Calculated properties

SevenNet-l3i5 (machine-learned potential) gives ordered Ta0.5Nb0.5C(11-20) surface (No. 187) (7.4 Å film) a surface energy of 1.94 J/m2. HSEsol predicts that the neutral point defect V_Ba in As2AuBaIn (No. 156) (30-atom cell) has a net spin moment of the cell of 0.000 μB and a largest spin moment on one atom of 0.000 μB.